Relaxed structures from a DFT study of Si on C's site near the interface of nitrided SiO2 on 4H-SiC(11-20)

They can include metastable forms and reference structures, such as a clean host or a free molecule. Learned potentials proposed many of the starting structures, and made any amorphous part.

A periodic cell (C135H8N24O120Si215, charge +1, net moment 1 μB), relaxed in HSE06:
502
Lattice="10.6618 10.0772 0 -10.6618 10.0772 0 0.2082 1.0451 27.3764" pbc="T T T"
Si 0.951 2.867 0.636
Si -8.016 10.228 0.594
Si 2.595 10.309 0.558
C -7.939 12.175 0.551
C 2.716 12.239 0.554
Si 0.944 12.974 0.644
Si -0.72 5.377 0.677
Si -4.458 7.81 0.718
Si 6.24 7.822 0.716
Si 0.874 7.864 0.732
C -4.352 9.682 0.71
C 6.317 9.691 0.709
Si -2.646 10.477 0.734
Si 8.034 10.49 0.732
Si -0.699 15.464 0.682
N 0.869 4.633 0.85
Si 4.591 5.241 0.791
N 0.991 9.619 0.847
Si -4.395 12.916 0.799
Si 6.269 12.938 0.791
Si 4.597 15.366 0.791
Si 0.976 17.91 0.774
N -4.445 4.607 0.911
N -6.026 7.035 0.924
N 4.634 7.029 0.908
N -0.682 7.135 0.886
N -9.639 9.593 0.86
N -2.81 12.225 0.929
N 7.852 12.231 0.928
N -4.449 14.677 0.919
N 0.882 14.725 0.864
N -0.605 17.209 0.893
Si 3.488 7.885 1.919
C 0.05 2.126 2.136
C -1.723 4.672 2.127
C 7.295 7.162 2.107
C -7.035 9.649 2.133
C 3.6 9.73 2.085
C 0.048 12.206 2.14
C -1.712 14.736 2.129
Si 0.098 0.235 2.174
Si -1.74 2.786 2.181
C 3.556 4.556 2.187
Si 1.81 5.247 2.196
Si -3.495 5.284 2.21
C 1.827 7.148 2.184
C -3.457 7.168 2.163
Si -7.001 7.746 2.221
Si -1.692 7.794 2.187
C -1.697 9.692 2.16
C 8.984 9.707 2.157
Si -5.277 10.32 2.209
Si 0.068 10.322 2.18
Si 5.394 10.363 2.192
Si -7.093 12.752 2.183
Si -1.743 12.845 2.187
Si 3.583 12.831 2.204
C 3.588 14.72 2.227
Si -3.476 15.341 2.21
Si 1.826 15.35 2.214
C 1.894 17.226 2.232
Si -1.615 17.878 2.159
C -5.312 12.199 2.253
C 5.348 12.233 2.25
Si 0.924 2.744 3.727
Si -0.84 5.282 3.73
C -0.834 7.182 3.75
Si -4.36 7.79 3.743
Si 6.578 7.908 3.691
C -9.716 9.68 3.746
C -4.368 9.68 3.738
C 0.938 9.687 3.742
C 6.338 9.763 3.721
Si -7.936 10.276 3.717
Si -2.582 10.306 3.742
Si 2.704 10.317 3.716
Si 8.114 10.374 3.735
C -7.969 12.171 3.731
C 2.694 12.204 3.728
Si 0.919 12.833 3.729
Si -0.83 15.356 3.73
C 0.938 4.647 3.75
C -4.372 4.662 3.767
Si 4.491 4.974 3.758
C -6.137 7.17 3.778
Si 4.546 7.153 3.765
Si 0.94 7.799 3.759
C -2.574 12.196 3.758
C 8.085 12.258 3.756
Si -4.359 12.783 3.77
Si 6.28 12.851 3.769
C -4.332 14.658 3.762
C 0.941 14.721 3.755
Si 4.499 15.35 3.771
C -0.812 17.259 3.75
Si 0.975 17.866 3.761
Si 0.074 0.239 5.29
C 0.057 2.134 5.279
Si -1.712 2.772 5.299
C 3.579 4.564 5.325
C -1.717 4.658 5.28
Si -3.495 5.283 5.299
Si 1.82 5.257 5.298
C -3.485 7.174 5.283
C 1.767 7.167 5.324
C 7.231 7.174 5.289
Si -7.035 7.789 5.301
Si -1.716 7.794 5.296
C -7.044 9.676 5.272
C -1.712 9.68 5.286
C 8.958 9.694 5.277
C 3.59 9.759 5.296
Si -5.263 10.298 5.282
Si 0.058 10.318 5.294
Si 5.404 10.33 5.278
C -5.278 12.19 5.294
C 0.057 12.209 5.281
C 5.384 12.218 5.289
Si -7.075 12.767 5.302
Si -1.716 12.83 5.296
Si 3.601 12.834 5.283
C -1.714 14.721 5.274
C 3.607 14.719 5.295
Si -3.486 15.344 5.288
Si 1.831 15.35 5.293
C 1.85 17.244 5.295
Si -1.664 17.88 5.302
Si 3.452 7.915 5.491
Si 0.94 2.748 6.827
C -4.385 4.65 6.83
C 0.938 4.638 6.831
Si -0.836 5.278 6.829
Si 4.488 5.259 6.827
C -6.153 7.17 6.835
C -0.852 7.171 6.84
Si -4.38 7.794 6.822
Si 6.285 7.803 6.806
C -9.713 9.678 6.831
C -4.381 9.68 6.819
C 0.941 9.691 6.837
C 6.278 9.688 6.807
Si -7.939 10.297 6.828
Si -2.608 10.316 6.825
Si 8.061 10.322 6.818
Si 2.703 10.364 6.847
C -7.954 12.18 6.84
C -2.614 12.212 6.829
C 2.71 12.238 6.835
C 8.05 12.215 6.827
Si -4.392 12.832 6.825
Si 0.935 12.844 6.826
Si 6.273 12.841 6.827
C -4.39 14.729 6.82
C 0.942 14.727 6.826
Si -0.828 15.356 6.82
Si 4.499 15.353 6.833
C -0.806 17.249 6.831
Si 0.964 17.869 6.831
C 4.497 7.169 6.856
Si 0.901 7.8 6.857
C 7.17 7.175 8.336
Si 5.387 10.323 8.35
C 0.048 2.128 8.359
Si -1.726 2.755 8.371
C -1.725 4.643 8.36
C 3.603 4.642 8.362
Si -3.499 5.28 8.366
Si 1.827 5.273 8.365
C -3.497 7.172 8.354
C 1.833 7.172 8.358
Si -7.04 7.793 8.373
Si -1.73 7.797 8.37
Si 3.605 7.803 8.399
C -7.048 9.68 8.364
C -1.722 9.687 8.363
C 3.606 9.694 8.361
C 8.944 9.685 8.354
Si -5.274 10.316 8.353
Si 0.05 10.322 8.381
C -5.282 12.212 8.353
C 0.048 12.213 8.36
C 5.379 12.215 8.352
Si -7.06 12.827 8.371
Si -1.728 12.836 8.37
Si 3.605 12.847 8.375
C -1.725 14.725 8.353
C 3.609 14.73 8.366
Si -3.499 15.359 8.357
Si 1.833 15.356 8.363
C 1.848 17.248 8.357
Si -1.712 17.874 8.355
Si 0.059 20.39 8.373
Si 0.931 2.75 9.902
C -4.389 4.649 9.896
C 0.936 4.64 9.894
Si -0.84 5.272 9.901
Si 4.497 5.277 9.896
C -6.149 7.176 9.908
C -0.824 7.169 9.888
C 4.512 7.176 9.911
Si -4.377 7.8 9.889
Si 0.951 7.795 9.898
Si 6.288 7.801 9.879
C -9.714 9.682 9.919
C -4.384 9.688 9.88
C 0.946 9.685 9.922
C 6.278 9.688 9.873
Si -7.938 10.312 9.909
Si -2.609 10.32 9.901
Si 2.72 10.32 9.915
Si 8.056 10.317 9.895
C -7.952 12.208 9.912
C -2.622 12.213 9.906
C 2.71 12.214 9.912
C 8.041 12.21 9.905
Si -4.397 12.84 9.888
Si 0.93 12.833 9.903
Si 6.266 12.839 9.889
C -4.39 14.729 9.889
C 0.937 14.72 9.892
Si -0.839 15.352 9.896
Si 4.501 15.36 9.9
C -0.821 17.246 9.882
Si 0.958 17.87 9.889
C 0.04 2.126 11.432
C -1.739 4.638 11.439
C 3.617 4.655 11.427
Si -3.511 5.285 11.434
Si 1.832 5.265 11.424
C -3.482 7.181 11.409
C 1.852 7.173 11.408
C 7.181 7.181 11.401
Si -7.03 7.798 11.448
Si -1.697 7.799 11.423
C -1.721 9.691 11.436
C 8.941 9.69 11.431
Si -5.264 10.323 11.411
Si 5.399 10.323 11.408
C -5.282 12.224 11.414
C 0.039 12.205 11.433
C 5.379 12.224 11.413
C -1.739 14.717 11.436
C 3.618 14.733 11.429
Si 1.833 15.344 11.424
Si -3.511 15.363 11.429
C 1.852 17.25 11.406
Si -1.695 17.876 11.416
Si -1.743 2.744 11.457
Si 3.631 7.798 11.454
C -7.05 9.694 11.451
C 3.612 9.695 11.45
Si 0.054 10.309 11.476
Si -7.071 12.84 11.454
Si -1.744 12.823 11.457
Si 3.591 12.842 11.455
Si 0.056 20.384 11.472
Si -0.818 5.283 12.949
C -0.769 7.169 12.945
C -4.366 9.692 12.945
C 6.296 9.692 12.941
Si -0.818 15.361 12.946
C -0.769 17.247 12.94
Si 0.888 2.718 13
C 0.929 4.623 12.963
Si 4.48 5.288 12.987
C -6.105 7.172 13.008
C 4.557 7.171 13.008
Si -4.34 7.797 12.966
Si 0.997 7.789 12.963
Si 6.322 7.797 12.96
Si -7.956 10.337 12.996
Si -2.59 10.299 13.004
Si 2.706 10.338 12.997
Si 8.072 10.298 12.999
C -7.998 12.221 13.029
C -2.645 12.204 13.029
C 2.663 12.221 13.029
C 8.017 12.203 13.028
Si -4.413 12.847 12.968
Si 0.887 12.797 13
Si 6.249 12.847 12.968
C -4.397 14.738 13.002
C 0.929 14.701 12.962
C 6.265 14.737 13.007
Si 4.48 15.367 12.989
Si 0.998 17.866 12.96
C 0.951 9.677 13.07
C 0.951 19.754 13.068
N 2.019 7.104 14.219
N -5.442 12.218 14.237
N 5.219 12.217 14.236
N -3.332 17.215 14.249
N 2.017 17.182 14.218
N -0.091 2.002 14.305
N 3.489 4.625 14.293
N -3.332 7.137 14.256
N -1.649 9.577 14.334
N 9.012 9.577 14.329
N -0.092 12.08 14.306
N 3.487 14.702 14.295
Si 1.882 5.372 14.393
Si -1.723 7.816 14.42
Si -5.316 10.458 14.361
Si 5.347 10.457 14.358
Si 1.88 15.45 14.393
Si -3.418 15.46 14.448
Si -1.723 17.893 14.414
Si -1.67 2.766 14.521
C -1.662 4.669 14.532
Si -3.417 5.382 14.452
Si -7.074 7.823 14.468
Si 3.589 7.823 14.469
C -7.013 9.688 14.469
C 3.651 9.688 14.468
Si -1.67 12.845 14.521
Si -7.02 12.952 14.457
Si 3.642 12.952 14.457
C -1.664 14.748 14.53
Si -0.065 10.331 14.556
Si -0.065 20.407 14.554
H -7.521 10.043 15.374
H 3.144 10.043 15.374
O -4.322 10.122 15.577
O 6.341 10.122 15.574
O 0.918 5.161 15.706
O -1.017 7.111 15.727
O 0.915 15.239 15.706
O -1.018 17.191 15.722
O -4.197 4.942 15.795
H 8.415 12.349 15.788
H -2.247 12.352 15.789
O -4.202 15.022 15.79
Si -0.679 5.505 15.9
O -6.494 7.326 15.898
O 4.169 7.325 15.898
Si -0.682 15.585 15.898
O -7.51 12.605 15.985
O 3.152 12.604 15.985
O 0.439 9.911 16.074
O 0.436 19.985 16.073
O 4.156 4.684 17.107
O 4.158 14.761 17.105
Si -4.282 10.018 17.159
Si 6.379 10.019 17.156
Si -4.927 15.133 17.21
Si 5.736 15.133 17.213
O -1.111 5.069 17.394
Si -6.036 7.597 17.42
Si 4.627 7.597 17.419
Si -7.324 13.402 17.402
Si 3.338 13.405 17.4
O -1.119 15.153 17.393
O -5.541 9.121 17.61
O 5.12 9.122 17.607
O -2.91 9.336 17.597
O 7.75 9.335 17.593
Si 0.529 9.979 17.708
Si 0.525 20.052 17.707
O -4.833 6.569 17.752
O 5.83 6.568 17.75
O -4.259 11.49 17.767
O 6.399 11.492 17.764
O 0.405 1.444 18.119
O 1.906 3.575 18.074
O 0.41 11.526 18.12
O 1.904 13.661 18.065
O -4.254 14.081 18.224
O 6.406 14.081 18.23
O -8.725 9.417 18.263
O 1.941 9.421 18.263
O 3.421 7.334 18.456
O -6.438 12.592 18.497
O 4.22 12.594 18.496
O 3.418 17.409 18.456
O -0.597 9.167 18.554
O -0.601 19.24 18.554
Si -4.832 12.652 18.699
Si 5.827 12.652 18.7
Si 0.946 2.665 19.005
Si -0.785 5.026 18.973
Si -2.144 9.294 19.009
Si 8.513 9.29 19.006
Si 0.946 12.753 18.998
Si -0.793 15.108 18.973
O 0.44 6.035 19.317
Si -7.928 8.498 19.336
Si 2.737 8.501 19.335
O 0.43 16.119 19.317
O -0.345 3.538 19.419
O -0.348 13.62 19.414
O -2.762 8.033 19.801
O -2.771 18.107 19.798
O -2.041 5.5 19.886
O -2.402 10.599 19.942
O 8.251 10.593 19.94
O -2.048 15.576 19.892
O -6.731 9.304 20.056
O 3.933 9.308 20.057
O -4.353 12.425 20.207
O 6.304 12.42 20.208
O -8.864 12.247 20.28
O 1.805 12.271 20.274
O 1.787 7.898 20.5
O 1.782 17.974 20.5
Si 0.664 6.776 20.741
Si 0.654 16.858 20.741
Si -2.223 6.864 20.758
Si -2.232 16.942 20.761
Si -3.463 11.298 20.951
Si 7.196 11.295 20.952
O -0.756 7.388 21.231
O -0.766 17.47 21.233
O -4.528 10.166 21.436
O 6.127 10.17 21.447
Si -6.106 9.782 21.459
Si 4.548 9.789 21.462
Si -8.316 11.911 21.744
Si 2.345 11.934 21.739
O -6.928 11.112 21.826
O 3.722 11.117 21.827
O 1.04 5.705 21.901
O 1.024 15.783 21.901
O -3.191 6.619 22.018
O -3.201 16.702 22.023
O 8.047 12.048 22.11
O -2.623 12.054 22.116
O -6.342 8.593 22.526
O 4.301 8.603 22.533
O -9.484 11.049 22.476
O 1.16 11.088 22.465
O -8.003 13.237 22.625
O 2.667 13.254 22.625
O -0.978 4.117 22.654
O -0.992 14.197 22.666
O -3.67 14.308 22.947
O 7.005 14.299 22.939
Si -2.337 3.279 23.03
Si -2.353 13.361 23.039
Si 0.188 5.151 23.163
Si 0.175 15.234 23.167
Si -3.815 5.8 23.277
Si -3.825 15.886 23.286
O -5.348 6.313 23.541
O 5.304 6.327 23.555
Si -5.71 7.888 23.825
Si 4.936 7.901 23.831
O -0.465 6.361 23.985
O -0.476 16.443 23.991
O -4.257 8.529 24.06
O 6.386 8.55 24.059
Si -9.634 10.843 24.069
Si 1.011 10.874 24.054
Si 2.325 3.386 24.187
O 1.213 4.536 24.241
Si 2.328 13.482 24.186
O 1.206 14.62 24.24
O -0.53 10.749 24.444
O 10.141 10.724 24.445
O -8.758 9.585 24.535
O 1.885 9.606 24.506
O -2.109 12.864 24.569
O 8.579 12.858 24.558
O -2.964 5.989 24.654
O -2.973 16.077 24.663
O -9.002 12.133 24.816
O 1.665 12.146 24.814
O -3.101 10.514 25.035
O 7.565 10.524 25.033
Si -1.56 6.656 25.11
O -6.645 8.227 25.116
O 3.995 8.249 25.124
O -1.768 8.255 25.062
O -7.055 13.818 25.091
O 3.606 13.839 25.091
Si -1.565 16.739 25.119
O -1.78 18.338 25.064
Si -3.225 8.926 25.205
Si 7.43 8.938 25.194
Si -1.781 11.419 25.197
Si 8.898 11.415 25.19
Si 2.829 9.194 25.738
Si -7.798 9.169 25.76
O -1.128 6.117 26.578
O -3.75 8.395 26.632
O 6.885 8.405 26.617
O -7.254 10.481 26.613
O 3.37 10.5 26.614
Si -6.614 14.055 26.618
Si 4.051 14.094 26.615
O -1.13 16.209 26.589
H 0.414 3.605 26.781
O 4.117 5.61 26.85
O 1.876 8.395 26.784
O -1.498 11.412 26.784
O 9.172 11.415 26.779
O -5.062 13.551 26.845
O 5.593 13.558 26.844
H 0.404 13.707 26.79
O 1.927 18.437 26.802
O 4.126 15.713 26.854
H -4.686 11.073 27.198
H 5.994 11.074 27.187

A periodic cell (C135H8N24O120Si215), relaxed in HSE06:
502
Lattice="10.6618 10.0772 0 -10.6618 10.0772 0 0.2082 1.0451 27.3764" pbc="T T T"
C 2.707 12.244 0.55
Si 0.948 2.869 0.637
Si -8.02 10.23 0.599
Si 2.593 10.301 0.563
C -7.942 12.173 0.55
Si 0.941 12.976 0.645
Si -0.728 5.38 0.676
Si -4.46 7.81 0.724
Si 6.214 7.804 0.703
Si 0.863 7.859 0.727
C -4.355 9.681 0.714
C 6.307 9.683 0.707
Si -2.649 10.477 0.74
Si 8.019 10.482 0.735
Si -0.703 15.468 0.684
N 0.859 4.631 0.845
Si 4.587 5.268 0.761
N 4.619 7.029 0.79
N 0.977 9.622 0.838
Si -4.397 12.921 0.801
Si 6.263 12.934 0.796
Si 4.595 15.365 0.794
Si 0.968 17.91 0.781
N -4.448 4.606 0.914
N -6.029 7.035 0.925
N -0.71 7.137 0.869
N -9.643 9.593 0.862
N -2.812 12.224 0.93
N 7.847 12.227 0.929
N -4.452 14.676 0.911
N 0.878 14.729 0.865
N -0.611 17.212 0.899
Si 3.53 7.842 1.956
C 0.047 2.125 2.138
C -1.727 4.67 2.128
C 1.806 7.154 2.148
C 7.278 7.162 2.114
C -7.037 9.648 2.135
C 3.585 9.731 2.062
C 0.045 12.206 2.141
C -1.718 14.737 2.127
Si 0.09 0.235 2.176
Si -1.744 2.783 2.181
C 3.557 4.567 2.173
Si -3.498 5.282 2.212
Si 1.81 5.264 2.184
C -3.461 7.167 2.168
Si -7.004 7.746 2.224
Si -1.693 7.791 2.184
C -1.699 9.692 2.163
C 8.978 9.705 2.158
Si -5.28 10.324 2.211
Si 0.07 10.318 2.177
Si 5.376 10.349 2.19
Si -7.092 12.769 2.181
Si -1.744 12.846 2.188
Si 3.578 12.825 2.203
C 3.585 14.718 2.229
Si -3.487 15.345 2.207
Si 1.823 15.349 2.215
C 1.891 17.226 2.235
Si -1.635 17.875 2.164
C -5.315 12.202 2.255
C 5.344 12.228 2.252
Si 0.925 2.75 3.724
C 0.94 4.649 3.746
Si -0.837 5.284 3.728
C -0.83 7.182 3.748
Si -4.362 7.79 3.744
Si 0.959 7.791 3.742
Si 6.552 7.889 3.717
C -9.718 9.681 3.747
C -4.37 9.68 3.739
C 0.939 9.684 3.74
C 6.332 9.758 3.725
Si -7.939 10.281 3.717
Si -2.582 10.306 3.742
Si 2.713 10.301 3.704
Si 8.103 10.367 3.736
C -7.968 12.176 3.73
C 2.693 12.198 3.73
Si 0.92 12.828 3.729
Si -0.834 15.356 3.729
C -4.375 4.66 3.769
Si 4.487 5.012 3.751
C -6.139 7.169 3.78
Si 4.514 7.188 3.753
C -2.577 12.197 3.759
C 8.083 12.255 3.757
Si -4.363 12.792 3.77
Si 6.276 12.845 3.768
C -4.337 14.662 3.762
C 0.939 14.719 3.756
Si 4.497 15.348 3.771
C -0.816 17.259 3.753
Si 0.97 17.866 3.762
Si 0.071 0.24 5.289
C 0.057 2.135 5.279
Si -1.713 2.771 5.297
C 3.582 4.568 5.324
C -1.717 4.657 5.28
Si -3.495 5.282 5.298
Si 1.825 5.264 5.293
C -3.484 7.173 5.284
C 1.778 7.168 5.325
C 7.244 7.174 5.306
Si -7.037 7.789 5.3
Si -1.711 7.793 5.291
C -7.045 9.677 5.273
C -1.711 9.679 5.286
C 8.958 9.694 5.28
C 3.59 9.755 5.302
Si -5.264 10.301 5.281
Si 0.063 10.313 5.289
Si 5.398 10.324 5.277
C -5.279 12.191 5.295
C 0.056 12.207 5.283
C 5.383 12.217 5.293
Si -7.074 12.778 5.299
Si -1.716 12.83 5.294
Si 3.598 12.828 5.281
C -1.715 14.72 5.275
C 3.605 14.717 5.297
Si -3.489 15.35 5.287
Si 1.829 15.348 5.291
C 1.849 17.244 5.296
Si -1.666 17.877 5.308
Si 3.496 7.89 5.506
Si 0.941 2.75 6.825
C -4.386 4.649 6.831
C 0.939 4.639 6.831
Si -0.833 5.279 6.826
Si 4.488 5.267 6.83
C -6.153 7.169 6.836
C -0.849 7.172 6.84
Si -4.379 7.793 6.82
Si 0.911 7.797 6.849
Si 6.283 7.798 6.814
C -9.712 9.678 6.832
C -4.381 9.68 6.819
C 0.941 9.69 6.838
C 6.278 9.686 6.811
Si -7.94 10.299 6.826
Si -2.606 10.316 6.822
Si 8.058 10.32 6.817
Si 2.707 10.357 6.842
C -7.953 12.181 6.84
C -2.614 12.211 6.83
C 2.709 12.236 6.838
C 8.049 12.215 6.828
Si -4.393 12.834 6.823
Si 0.936 12.842 6.824
Si 6.271 12.839 6.826
C -4.39 14.729 6.823
C 0.942 14.726 6.828
Si -0.828 15.356 6.819
Si 4.499 15.352 6.83
C -0.799 17.249 6.838
Si 0.965 17.869 6.832
C 4.5 7.17 6.908
C 7.174 7.175 8.347
Si 5.385 10.32 8.349
C 0.049 2.128 8.36
Si -1.726 2.755 8.368
C -1.725 4.643 8.361
C 3.603 4.641 8.367
Si -3.498 5.28 8.364
Si 1.828 5.274 8.363
C -3.496 7.172 8.355
C 1.834 7.172 8.364
Si -7.039 7.793 8.371
Si -1.727 7.797 8.366
Si 3.611 7.8 8.416
C -7.047 9.68 8.365
C -1.721 9.686 8.363
C 3.606 9.694 8.369
C 8.944 9.685 8.357
Si -5.273 10.317 8.351
Si 0.052 10.32 8.377
C -5.282 12.212 8.354
C 0.048 12.212 8.361
C 5.379 12.214 8.354
Si -7.06 12.828 8.37
Si -1.728 12.835 8.368
Si 3.604 12.845 8.373
C -1.725 14.724 8.355
C 3.61 14.729 8.367
Si -3.499 15.36 8.357
Si 1.833 15.355 8.361
C 1.851 17.248 8.36
Si -1.711 17.873 8.357
Si 0.059 20.39 8.372
Si 0.931 2.75 9.9
C -4.389 4.649 9.897
C 0.936 4.64 9.896
Si -0.839 5.273 9.898
Si 4.497 5.279 9.898
C -6.147 7.176 9.908
C -0.824 7.169 9.89
C 4.512 7.176 9.934
Si -4.376 7.8 9.886
Si 0.952 7.794 9.896
Si 6.288 7.799 9.884
C -9.714 9.682 9.92
C -4.383 9.688 9.88
C 0.945 9.685 9.924
C 6.278 9.688 9.877
Si -7.938 10.312 9.907
Si -2.608 10.32 9.899
Si 2.721 10.32 9.914
Si 8.055 10.317 9.894
C -7.952 12.207 9.914
C -2.622 12.213 9.907
C 2.709 12.215 9.914
C 8.041 12.21 9.906
Si -4.398 12.84 9.886
Si 0.93 12.832 9.901
Si 6.265 12.838 9.887
C -4.39 14.729 9.892
C 0.938 14.72 9.893
Si -0.838 15.351 9.894
Si 4.501 15.359 9.898
C -0.819 17.246 9.886
Si 0.959 17.869 9.888
C 0.04 2.126 11.433
C -1.739 4.638 11.44
C 3.617 4.654 11.431
Si -3.511 5.285 11.432
Si 1.832 5.266 11.424
C -3.481 7.181 11.41
C 1.851 7.173 11.413
C 7.182 7.182 11.408
Si -7.029 7.798 11.446
Si -1.697 7.799 11.421
C -1.722 9.691 11.437
C 8.941 9.69 11.433
Si -5.264 10.323 11.408
Si 5.398 10.323 11.408
C -5.283 12.224 11.415
C 0.039 12.206 11.434
C 5.379 12.224 11.415
C -1.739 14.717 11.437
C 3.619 14.733 11.429
Si 1.834 15.344 11.422
Si -3.511 15.363 11.429
C 1.854 17.25 11.408
Si -1.694 17.875 11.417
Si -1.743 2.744 11.455
Si 3.631 7.798 11.463
C -7.049 9.694 11.451
C 3.611 9.696 11.456
Si 0.054 10.309 11.474
Si -7.072 12.84 11.453
Si -1.744 12.823 11.455
Si 3.591 12.842 11.454
Si 0.056 20.384 11.47
Si -0.818 5.283 12.947
C -0.77 7.17 12.946
C -4.366 9.692 12.945
C 6.296 9.692 12.944
Si -0.818 15.361 12.945
C -0.768 17.247 12.943
Si 0.887 2.718 12.999
C 0.929 4.622 12.965
Si 4.48 5.289 12.989
C -6.105 7.171 13.007
C 4.557 7.171 13.019
Si -4.34 7.797 12.964
Si 0.997 7.789 12.964
Si 6.322 7.796 12.964
Si -7.956 10.336 12.994
Si -2.59 10.299 13.002
Si 2.705 10.338 12.999
Si 8.073 10.298 12.999
C -7.999 12.22 13.03
C -2.645 12.204 13.03
C 2.663 12.222 13.031
C 8.017 12.203 13.029
Si -4.414 12.848 12.967
Si 0.887 12.797 12.999
Si 6.249 12.847 12.967
C -4.397 14.738 13.005
C 0.929 14.701 12.963
C 6.265 14.737 13.007
Si 4.48 15.367 12.987
Si 0.999 17.865 12.959
C 0.951 9.678 13.072
C 0.952 19.754 13.069
N 2.017 7.105 14.223
N -5.443 12.218 14.238
N 5.22 12.218 14.238
N 2.018 17.182 14.219
N -0.091 2.002 14.307
N 3.488 4.624 14.297
N -3.333 7.138 14.256
N -1.65 9.578 14.335
N 9.013 9.577 14.332
N -0.092 12.081 14.307
N 3.488 14.703 14.295
N -3.331 17.215 14.255
Si -3.417 5.382 14.45
Si 1.881 5.372 14.393
Si -1.723 7.816 14.419
Si -5.316 10.458 14.358
Si 5.346 10.458 14.358
Si 1.881 15.45 14.391
Si -3.418 15.46 14.448
Si -1.722 17.893 14.415
Si -1.67 2.766 14.52
C -1.662 4.669 14.532
Si -7.073 7.823 14.465
Si 3.587 7.823 14.474
C -7.012 9.688 14.468
C 3.649 9.689 14.472
Si -1.671 12.845 14.52
Si -7.021 12.951 14.456
Si 3.642 12.953 14.455
C -1.663 14.747 14.53
Si -0.066 10.332 14.554
Si -0.065 20.407 14.553
H -7.52 10.043 15.373
H 3.144 10.046 15.378
O -4.323 10.123 15.576
O 6.338 10.122 15.577
O 0.917 5.16 15.708
O -1.019 7.112 15.728
O 0.916 15.239 15.706
O -1.017 17.19 15.725
O -4.196 4.944 15.795
H -2.247 12.354 15.789
H 8.416 12.351 15.789
O -4.2 15.021 15.792
Si -0.68 5.506 15.899
O -6.491 7.326 15.896
O 4.163 7.328 15.907
Si -0.681 15.584 15.896
O -7.511 12.604 15.986
O 3.154 12.605 15.985
O 0.438 9.913 16.075
O 0.437 19.985 16.074
O 4.156 4.683 17.109
O 4.159 14.764 17.106
Si -4.282 10.019 17.157
Si 6.38 10.02 17.158
Si -4.927 15.132 17.211
Si 5.738 15.135 17.212
O -1.111 5.072 17.396
Si -6.036 7.598 17.418
Si 4.628 7.597 17.426
Si -7.324 13.402 17.401
Si 3.34 13.407 17.398
O -1.119 15.149 17.391
O -5.541 9.122 17.61
O 5.124 9.121 17.614
O -2.91 9.337 17.595
O 7.753 9.338 17.594
Si 0.531 9.98 17.708
Si 0.526 20.054 17.707
O -4.832 6.571 17.753
O 5.83 6.567 17.753
O -4.26 11.491 17.766
O 6.401 11.493 17.766
O 0.405 1.447 18.118
O 1.907 3.575 18.076
O 0.416 11.527 18.124
O 1.906 13.664 18.064
O -4.255 14.08 18.226
O 6.407 14.083 18.228
O -8.724 9.421 18.265
O 1.941 9.417 18.262
O 3.424 7.334 18.466
O -6.439 12.59 18.496
O 4.222 12.596 18.495
O 3.417 17.411 18.452
O -0.597 9.17 18.554
O -0.599 19.243 18.555
Si -4.833 12.651 18.7
Si 5.829 12.654 18.7
Si 0.946 2.666 19.006
Si -0.784 5.029 18.974
Si -2.144 9.295 19.008
Si 8.515 9.292 19.008
Si 0.952 12.755 19.001
Si -0.791 15.109 18.97
O 0.441 6.037 19.32
Si -7.926 8.499 19.335
Si 2.737 8.504 19.339
O 0.431 16.123 19.308
O -0.344 3.54 19.419
O -0.343 13.623 19.414
O -2.762 8.033 19.798
O -2.77 18.107 19.796
O -2.04 5.501 19.887
O -2.404 10.6 19.941
O 8.252 10.595 19.942
O -2.045 15.578 19.889
O -6.727 9.3 20.056
O 3.93 9.316 20.057
O -4.356 12.422 20.207
O 6.307 12.424 20.207
O -8.866 12.245 20.28
O 1.815 12.275 20.274
O 1.785 7.902 20.502
O 1.784 17.973 20.498
Si 0.663 6.779 20.745
Si 0.655 16.857 20.736
Si -2.224 6.865 20.759
Si -2.23 16.943 20.761
Si -3.464 11.297 20.953
Si 7.197 11.299 20.954
O -0.758 7.392 21.231
O -0.763 17.473 21.226
O -4.527 10.163 21.436
O 6.126 10.175 21.445
Si -6.105 9.78 21.461
Si 4.548 9.788 21.466
Si -8.316 11.91 21.745
Si 2.345 11.936 21.744
O -6.926 11.113 21.82
O 3.717 11.111 21.835
O 1.039 5.709 21.904
O 1.023 15.776 21.888
O -3.196 6.624 22.015
O -3.199 16.703 22.021
O -2.623 12.053 22.114
O 8.05 12.053 22.108
O -6.344 8.593 22.528
O 4.312 8.591 22.523
O -9.48 11.044 22.475
O 1.149 11.102 22.46
O -8.003 13.236 22.622
O 2.675 13.256 22.625
O -0.973 4.116 22.653
O -0.984 14.186 22.661
O -3.664 14.31 22.941
O 7.008 14.303 22.93
Si -2.335 3.283 23.031
Si -2.349 13.359 23.04
Si 0.191 5.151 23.169
Si 0.179 15.228 23.161
Si -3.818 5.802 23.277
Si -3.822 15.887 23.288
O -5.353 6.313 23.537
O 5.307 6.324 23.552
Si -5.715 7.887 23.831
Si 4.931 7.897 23.837
O -0.469 6.357 23.987
O -0.474 16.437 23.976
O -4.263 8.527 24.064
O 6.376 8.548 24.078
Si -9.635 10.843 24.071
Si 1.01 10.877 24.053
Si 2.332 3.385 24.188
O 1.223 4.538 24.24
Si 2.333 13.484 24.188
O 1.216 14.628 24.232
O -0.532 10.747 24.444
O 10.14 10.739 24.442
O -8.763 9.584 24.538
O 1.895 9.614 24.483
O -2.967 5.988 24.65
O -2.11 12.861 24.567
O 8.577 12.868 24.559
O -2.966 16.075 24.659
O -9 12.133 24.812
O 1.655 12.155 24.809
O -3.102 10.512 25.026
O 7.568 10.529 25.008
O -1.766 18.344 25.008
Si -1.563 6.653 25.115
O -6.654 8.226 25.116
O 3.973 8.241 25.109
O -1.774 8.251 25.058
O -7.044 13.799 25.086
O 3.61 13.843 25.091
Si -1.558 16.747 25.109
Si -3.228 8.925 25.209
Si 7.446 8.942 25.19
Si -1.782 11.416 25.199
Si 8.895 11.422 25.192
Si 2.817 9.195 25.738
Si -7.805 9.168 25.768
O -1.138 6.105 26.577
O -3.755 8.396 26.634
O 6.974 8.41 26.629
O -7.26 10.48 26.615
O 3.351 10.509 26.596
Si -6.611 14.046 26.619
Si 4.044 14.096 26.622
O -1.121 16.227 26.579
H 0.412 3.596 26.783
O 4.118 5.594 26.832
O 1.832 8.403 26.752
O -1.507 11.409 26.784
O 9.16 11.413 26.778
O -5.06 13.536 26.847
O 5.589 13.562 26.846
H 0.395 13.714 26.794
O 1.918 18.437 26.805
O 4.125 15.718 26.853
H -4.688 11.074 27.203
H 5.98 11.072 27.189
